the aqueous cleavage of the Si-N bond of SiH2(NH2)-NHSiH3 (a cluster model of hydrogen-rich nitride or polysilazane) by F⁻, 3 further explicit waters, etchant at 1 mol/L, associative path | DLPNO-CCSD(T)/CBS//B3LYP-D4 plus ωB97M-V/SMD solvation (remark: this method missed its lab check; ωB97M-V's Si-N barriers are far below those from measured etch rates) | Gibbs energy barrier at 25 °C (largest rise from the reactants or any minimum reached first) 75.7 kJ/mol | log10 of the Eyring rate per bond in s⁻¹ (25 °C, 1 mol/L of etchant) -0.5
Si–Si backbond rupture by HF in an aqueous medium at a Si(100) site modeled as SiHF-Si on an edge of a Si10 cage with H termination, 3 further explicit waters, etchant at 1 mol/L, an alternative to the lowest path found, associative path | ωB97M-V/C-PCM//B3LYP-D4 (remark: this method missed its lab check) | Gibbs energy barrier at 25 °C (largest rise from the reactants or any minimum reached first) 90.4 kJ/mol